First-principles data

## clean CoSi2(111) with the surface stacking sequence Si/Co/Si, I atom (in HfI3; bonded to Hf) of reacted HfI4 (split into HfI3 (on Co and Si) and I (on Co and Si)), surface coverage 0.91 nm⁻²
r2SCAN ΔSCF on r2SCAN+rVV10 geometries results
remark: its lab check passed, but had no case like this; other products may be lower
I 3d5/2 binding energy (referenced to the Fermi level, calibrated to one measured line): 618.88 eV